Calculated properties

According to DFT-LDA, an ultrathin sheet of molybdenum trisulfide (MoS₃) has an electron affinity of 5.75 eV.
According to HSEsol, a sheet of TiSSe has an electron affinity of 5.54 eV.
At the DFT (PBE) level, an ultrathin sheet of PbSnO₂ shows an electron affinity of 2.18 eV.
According to DFT (PBEsol), an ultrathin sheet of WMoTe₄ (+1% biaxial strain in its plane) has an electron affinity of 3.76 eV.